- hexagonal Au1 Lu1 Sb1 (No. 194): r2SCAN mean atomic volume 23.9 Å³ per atom
- LaAgAs2 (P4/nmm): r2SCAN mean atomic volume 22.7 Å³ per atom
- FeAl3 (P42/mnm): r2SCAN mean atomic volume 15.2 Å³ per atom
- monoclinic Mn1 O4 Rb2 (No. 12): r²SCAN+U mean atomic volume 18.6 Å³ per atom